First-principles data

At the SevenNet-0 (machine-learned potential) level, Ba2SiS4 [Ama2] shows a bulk modulus of 30 GPa.
According to G0W0+BSE, KHBr2 [I4/mcm] ([001], [100] shear strain component = +3%) has a refractive index at 589 nm with excitons of 1.772.
According to PET-OMAD-S+D3(BJ) (machine-learned potential), LaH2Br [R-3m] has a shear modulus (Hill average) of 20.84 GPa, a Young's modulus (Hill average) of 54.04 GPa, an elastic constant C11 of 115.1 GPa, an elastic constant C12 of 63.81 GPa, an elastic constant C13 of 11.43 GPa and an elastic constant C33 of 51.50 GPa.
According to LDA, C3H6S [P21/c] has a mean electron mass of 4.72 m_e.
At the LDA level, YNiAg [Pmma] (remark: doubtful: it includes the strain energy of another functional's geometry) shows an energy of formation of -0.31 eV/atom.
According to r2SCAN, Co3Cr2 [I4/mmm] (pressure: 5 GPa) has a density of states within about 0.2 eV of the Fermi level of 0.947 states/eV per atom.
According to HSE06, PtBaO3 [P6322] has a density of 7.348 g/cm³, a mean distance to the nearest neighbour of 2.155 Å, a lattice constant a of 5.966 Å, a lattice constant c of 5.577 Å and a mean distance from the Ba site to its 6 nearest neighbours of 2.686 Å.
According to r2SCAN, Ti2MnPt2CuSn2 [P-4m2] (remark: doubtful) has a bulk modulus of 144 GPa.
According to HSEsol, MoV2Ge2 [P4/mbm] (-1% equibiaxial strain in (110)) has a calculated band gap of 0.00 eV.
At the LDA level, Sn2VHfS8 [P3m1] (treated as non-magnetic) (remark: doubtful: it includes the strain energy of another functional's geometry) shows an energy relative to the ferromagnetic start of 107.7 meV per V atom.
At the PBEsol level, SrGeTe2 [P4/mmm] (keeping the CaGeTe2 lattice) (remark: doubtful) shows a hole mass (harmonic mean over directions) of 0.116 m_e.
At the r2SCAN level, Rh2VTa3 [Fmm2] shows a density of states within about 0.2 eV of the Fermi level of 0.800 states/eV per atom.
According to r2SCAN, RhCo4Ir3 [P4mm] (pressure: 6 GPa) has a change in volume of -2.127 %.
According to GW (G0W0 from HSE06), chalcopyrite-type CuPN2 has a calculated smallest direct gap of 3.728 eV.
According to PET-OMat-S (machine-learned potential), Rh4Ru5 [I4/mmm] has a shear modulus (Hill average) of 170.7 GPa, a Young's modulus (Hill average) of 423.7 GPa, an elastic constant C11 of 530.0 GPa, an elastic constant C12 of 92.06 GPa, an elastic constant C13 of 195.7 GPa and an elastic constant C33 of 432.4 GPa.
At the PBEsol level, Ir2FeNb [P4/mmm] shows a net moment of 0.24 μB/atom.